| compound | symmetry | theory | ε′(633 nm) | ε″(633 nm) |
|---|---|---|---|---|
| ScGa5Al intermetallic | P4/mmm, #123 | r2SCAN | -20 | 23 |